First-principles data

zero-bias (short-circuit) wurtzite GaN(0001) capacitor with two NbO$_{2}$-terminated SrNbO$_{3}$(001) contacts, film of 8 cation planes, electrodes of cubic perovskite SrNbO$_{3}$ strained to match it, single polarization domain
functional: r2SCAN+rVV10
remark: not checked against measurements; an interface reacted; sensitive to the k-mesh
electric displacement at the centre of the film: 134.8 μC/cm²